tetragonal TiTaN2 (I4_1/amd), O at a vacancy trap on the Ta sublattice, O next to 1 Ti, 2 Ta and 3 N, one Ti moved from its own site to an Ta site by r²SCAN (remark: the real crystal is probably full of vacancies, unlike this ideal one) → shortest O-Ti distance 1.95 Å, shortest O-Ta distance 2.00 Å, shortest O-N distance 2.16 Å, distance of O from the nearest ideal Ti site (a vacated one) 1.20 Å